First-principles data

CoAl (Pm-3m), under a constant hydrostatic pressure of 4 GPa, in shear on (110) along [001], other stresses relaxed, stress and strain counted from the hydrostatic state by r²SCAN (remark: run without spin, though a magnetic state lies lower at the highest stress) -> ε⊥ (normal to the slip plane) at shear strain γ = 1.4% 0.0 %, ε⊥ (normal to the slip plane) at shear strain γ = 3.5% 0.2 %, ε⊥ (normal to the slip plane) at shear strain γ = 7% 0.6 %, ε⊥ (normal to the slip plane) at shear strain γ = 10.5% 1.4 %, ε⊥ (normal to the slip plane) at shear strain γ = 14% 2.4 %, ε⊥ (normal to the slip plane) at shear strain γ = 17.5% 3.5 %
Al3 Nb1 (I4/mmm), D0₂₂, shear (001)/[110], all other stress components relaxed by r²SCAN (remark: past the first instability in r2SCAN) -> ε⊥ (normal to the slip plane) at shear strain γ = 21% 3.5 %, ε⊥ (normal to the slip plane) at shear strain γ = 24.5% 4.7 %, ε⊥ (normal to the slip plane) at shear strain γ = 28% 5.9 %